Calculations on Cs2O12SiTe3 (space group R-3m, #166) with r²SCAN yield a volume per atom of 14 Å^3/atom.